Computed values

compound, symmetry, functional, result
orthorhombic Ru2Br5Cl, "Amm2, no. 38", HSE06 hybrid DFT, "computed minimum direct band gap 1.21 eV; computed band gap with SOC 0.91 eV; computed direct gap E_g,dir with spin-orbit coupling included 1.17 eV"
monoclinic TiMo4Cr, "C2/m, no. 12", r2SCAN meta-GGA, Fermi-level DOS projected onto Ti 3d orbitals (per eV per Ti atom) 0.63; Fermi-level DOS projected onto Mo 4d orbitals (per eV per Mo atom) 0.36; Fermi-level DOS projected onto Cr 3d orbitals (per eV per Cr atom) 0.61